With harmonic transition-state theory on rev-vdW-DF2, we obtain for the surface reaction cyclo[C(CH₂CH₃)(O)CCCCH](a) → CH₃CH₂C(C)(O)CHCC(a) on the Ru(101̄5) facet (remark: this method missed its lab check on barriers; the barrier may be too low, as DFT didn't follow the whole path) a base-10 logarithm of the forward reaction rate constant in s⁻¹ at 200 °C of 10.6, a base-10 logarithm of the forward reaction rate constant in s⁻¹ at 300 °C of 11.0, a base-10 logarithm of the forward reaction rate constant in s⁻¹ at 400 °C of 11.4 and a 300 °C reverse rate constant, log10(k/s⁻¹) of 1.8.

With r²SCAN, we obtain for interstitial Al in Al3Zr (Pm-3m) (remark: this method missed its lab check on diffusion in compounds) an activation energy for migration of 0.04 eV and a diffusion activation energy Q, E_f + Em, stoichiometric composition at 300 °C of 3.43 eV.

Calculations on the gas-phase reaction B(OMe)3 → B(OMe)2 + OMe with a collision-limit estimate on r2SCAN-D4//PBE0-D3(BJ) (remark: not checked against measurements) yield a common logarithm of an upper bound on the high-pressure-limit rate constant in s⁻¹ at 200 °C of -38.4, a common logarithm of an upper bound on the high-pressure-limit rate constant in s⁻¹ at 300 °C of -28.3 and a common logarithm of an upper bound on the high-pressure-limit rate constant in s⁻¹ at 400 °C of -21.1.

With harmonic transition-state theory on RPBE//rev-vdW-DF2, we obtain for *MoI₄ → *MoI₃ + *I on Mo₃Si(110) (Si-terminated) (remark: it probably has a faster way to split) a base-10 logarithm of the forward reaction rate constant in s⁻¹ at 200 °C of 9.3, a base-10 logarithm of the forward reaction rate constant in s⁻¹ at 300 °C of 9.9, a base-10 logarithm of the forward reaction rate constant in s⁻¹ at 400 °C of 10.3, a common logarithm of the rate constant of the back reaction in s⁻¹ per site, at 300 °C and unit coverages of 2.4 and a log10 of the reactive sticking probability at 300 °C of 0.0.

With LDA on r2SCAN geometries, we obtain for the APB on (110) in ZnSe (zinc selenide) (No. 216) (laterally displaced from the ideal geometry, in-plane biaxial strain ε = −2%) (remark: not checked against measurements) a planar fault energy of 1899 mJ/m².

Calculations on the reaction Si-O + HCl → Si-Cl + H-O of one molecule with one Si-O bond in amorphous porous organosilicate (SiCOH) with a 2:3 molar ratio of methyl groups to silicon (Si₂₇C₁₈O₄₅H₅₄ structural model) (at one 1.63 Å bond in a bridge with Si–O–Si angle 151°, chosen for an energetically low product, nearest neighbours 3 O and 1 C for the attacked Si and 2 Si for the leaving O) with PBE0-D3(BJ) on r2SCAN+rVV10 geometries (remark: the glass is a bond-switching model) yield a calculated zone-centre energy gap of the cell prior to the molecule's arrival of 7.77 eV, a calculated zone-center band gap of the supercell with the intact molecule next to the reaction site of 7.81 eV, a calculated electronic gap of the cell at k = 0 in the transition state (TS) of 6.98 eV and a calculated Γ–Γ gap of the periodic cell in the product configuration of 7.76 eV.

Calculations on gaseous GaMe2(iPr) (name: isopropyldimethylgallium) with r2SCAN-D4//ωB97X-D3(BJ) (remark: not checked against measurements; the ion is at best metastable) yield an EA_ad of 0.10 eV and an E(neutral) − E(anion) at the anion's equilibrium geometry of 0.82 eV.

With rev-vdW-DF2, we obtain for a single Ir adatom on W(110), with half a layer of O in threefold hollows (2×1) (remark: the same calculation in r2SCAN+rVV10 missed its lab check on barriers) a lowest hopping diffusion barrier of 1.178 eV and an adatom migration barrier for hopping in the second most favourable direction of 2.428 eV.

Calculations on an In atom (bonded to 5 O; 2.62 Å from the defect) at interstitial H (charge -1; as a hydroxyl; nearest metals In at 2.5 Å, In at 2.5 Å, In at 2.6 Å, In at 2.8 Å and In at 2.8 Å) in a-In₂O₃ with r²SCAN (remark: not checked against measurements; a learned potential made the glass; it may ionize in a larger cell; metals trap two of the electrons, and in HSE06 such forms are almost never as stable as charge +1; includes a lasting rearrangement of the glass; without the cell's charged background, about 0.2 eV higher per unit of positive charge; with the core hole its sign may differ) yield an In 1s binding energy shift without final-state effects, relative to the In average in the defect-free film of 0.34 eV and an initial-state contribution to the In 1s binding energy shift, referenced to the same atom with no defect present of -0.02 eV.

With r2SCAN on r2SCAN+rVV10 geometries, we obtain for a Cl atom (in ClF, which has no bond to the surface; bonded to F) of reacted ClF3 (split into ClF (with no bond to the surface), CH3F (with CH3 from the slab, with no bond to the surface) and F (on Si)) on am-SiO₂ with a surface concentration of 4.1 Si-CH₃ moieties per nm² (θ = 0.69 nm⁻²) (remark: one small patch, and a learned potential made the glass; other products may be lower) a ground-state q_Bader(Cl) of 0.40 e.

Calculations on an O atom (bonded to 4 In; 3.22 Å from the defect) at an O vacancy holding one H (charge -1; as H on metal; the missing O was bonded to 3 In and 1 Ga; nearest metals Ga at 1.6 Å, In at 2.3 Å, In at 2.6 Å, In at 3.0 Å and In at 3.6 Å) in amorphous In-Ga mixed oxide with a molar In-to-Ga ratio of 3:1 with LAK on r2SCAN geometries (remark: such values missed their lab check; a learned potential made the glass; it may ionize in a larger cell; metals trap two of the electrons, and in HSE06 such forms are almost never as stable as charge +1) yield a ¹⁷O QCC (C_Q) of -2.10 MHz.

Calculations on the gas-phase reaction Al(CH2CHCH2)(C2H5)2 → AlH(CH2CHCH2)(C2H5) + C2H4 with ωB97M-V//PBE0-D3(BJ) (remark: this method missed its lab check on main-group barriers; a bond opens before this saddle, over an unknown barrier) yield an activation enthalpy ΔH‡ at 298 K, one step of 135.5 kJ mol⁻¹.

Calculations on an In atom (bonded to 5 O at 2.09 to 2.23 Å) in amorphous In-Zn oxide (In:Zn = 1:3) (defect-free, quenched sample 2) with HSE06 on r2SCAN geometries (remark: such values missed their lab check, which had only other elements; a learned potential made the glass) yield a ¹¹⁵In nuclear quadrupole coupling constant (C_Q) of 276 MHz.

With DD-r2SCAN, we obtain for a vacancy of C next to interstitial H in 4H-SiC (P63mc) (in its lowest form at each charge) (remark: not checked against measurements) a lowest eigenvalue of the elastic dipole tensor in charge state +3, with the Fermi level at the VBM (positive for lattice expansion) of -1.6 eV, an intermediate principal component of the defect elastic dipole in charge state +3, Fermi energy at the valence-band maximum, positive for a defect that expands the host of 7.2 eV and a P_max(q = +3, EF = E_VBM), largest eigenvalue of the elastic dipole tensor (positive = expansion) of 9.1 eV.

Calculations on the reaction Cl(g) + H* → HCl(g) (abstraction by a radical) at a surface Ge atom on hydrogen-covered germanium (111) surface (1.25 nm² surface cell) with transition-state theory on RPBE//r2SCAN+rVV10 (remark: r2SCAN+rVV10 missed its lab check on barriers) yield a log10 of the rate coefficient in s⁻¹ for crossing the barrier out of the adsorbed state at 300 °C of 11.1, a log10 of the rate coefficient in s⁻¹ for crossing the barrier out of the adsorbed state at 400 °C of 11.5 and a log10 of the rate coefficient in s⁻¹ for crossing the barrier out of the adsorbed state at 500 °C of 11.7.

Calculations on the band of the O-H stretch of OH bonded to Al (3 modes per cell) on amorphous Al2O3 with 7.2 OH per nm² (1.1 nm² cell) with r2SCAN+rVV10 (remark: such values missed their lab check in r2SCAN+rVV10; one small patch, and a learned potential made the glass) yield a lowest harmonic frequency in the band of 3848 cm⁻¹, a harmonic wavenumber of the highest mode in the band of 3888 cm⁻¹, a harmonic frequency ω seen with the IR field perpendicular to the surface plane of 3862 cm⁻¹ and a harmonic vibrational frequency (E ∥ surface) of 3876 cm⁻¹.

Calculations on atomic chlorine adsorbed on tetragonal WSi₂(112) with Si termination with detailed balance with unit sticking on optB88-vdW//rev-vdW-DF2 (remark: the same calculation in rev-vdW-DF2 missed its lab check on binding energies) yield a log10(k_des/s⁻¹) at 200 °C of -25.9, a log10(k_des/s⁻¹) at 300 °C of -18.9 and a log10(k_des/s⁻¹) at 400 °C of -14.0.

Calculations on cyclo[CCCH₂CHCCCHCH₂](ads) on Ir(211) with optB88-vdW//rev-vdW-DF2 (remark: the same calculation in rev-vdW-DF2 missed its lab check) yield a formation energy w.r.t. CH₄(g) + H₂(g) of 7.55 eV.

With ωB97M-V/C-PCM//B3LYP-D4, we obtain for aqueous-phase acidic hydrolysis of the silicon–nitrogen bond by H₃O⁺ in silicon nitride modeled as the Si(NH₂)F₂-NH₂ cluster (plus 3 explicit H2O, etchant conc. 1 M, proceeding associatively) (remark: this method missed its lab check; another path, with a much lower barrier, may be taken instead; ωB97M-V's Si-N barriers are far below those from measured etch rates) a Gibbs energy of activation at 25 °C taken as the largest increase from the reactants or any preceding minimum of 67.5 kJ mol⁻¹ and a lg(k/s⁻¹) per bond from Eyring theory at 25 °C and c(etchant) = 1 mol/L of 1.0.

With r2SCAN+rVV10, we obtain for rock salt AlN with Ca on 16.7% of the cation sites and Hf on 16.7% of the cation sites (stress-free, one quasi-random Al32Ca8Hf8N48 cell) (remark: this method missed its lab check) an energy difference from the wurtzite phase, E − E_wurtzite of 216.4 meV per formula unit.

Calculations on the gas-phase reaction TeMe(OiPr) → TeMe + OiPr with PBE0-D3(BJ) yield a reactant Te-O distance to the leaving group of 1.959 Å, a total bond order to the leaving ligand (Wiberg-Mayer analysis) of 0.81, a relaxed force constant of the bond that breaks of 313 N/m, a Bader charge of the leaving ligand in the reactant of -0.56 e and an unrelaxed electronic dissociation energy of 245 kJ mol⁻¹.

With r²SCAN, we obtain for ZrO₂ in the monoclinic P21/c phase with cation-site fractions of 6.25% La and 3.12% Si and a compensating O-site vacancy fraction of 1.56% (cell and ions relaxed to zero stress, single Zr₂₉La₂SiO₆₃ SQS cell) a direction-averaged clamped-strain static permittivity of 20.8, a lowest eigenvalue of the clamped static dielectric tensor of 17.6, an intermediate principal static dielectric constant at constant strain of 21.2 and a maximum principal value of the clamped static dielectric tensor (constant strain) of 23.7.

With B3LYP-D4/C-PCM with no outer waters, we obtain for Zn(CH₂N₅)(H₂O)₅⁺ (aq) (octahedral, singlet, ligand bound by 1 ring N; ligand, in any protonation state: 5-aminotetrazolate) an O-H bond distance (most positive H) of 0.971 Å, a zero-point energy of 462.7 kJ mol⁻¹ and a ligancy of Zn of 6.

Calculations on an O atom (bonded to 3 Ga; to 3 Ga and 1 Zn without the defect; 2.98 Å from the defect) at interstitial H (charge -1; as H on metal; nearest metals Zn at 1.7 Å, In at 1.9 Å, Ga at 3.1 Å, Ga at 3.4 Å and Zn at 3.4 Å) in a-InGaZnO₄ (low density, 5.53 g/cc) with r²SCAN (remark: not checked against measurements; a learned potential made the glass; usually not the lowest form at this charge; without the cell's charged background, about 0.2 eV higher per unit of positive charge; with the core hole its sign may differ) yield an O 1s binding energy shift without final-state effects, relative to the O average in the defect-free film of -0.21 eV and an initial-state contribution to the O 1s binding energy shift, referenced to the same atom with no defect present of -0.26 eV.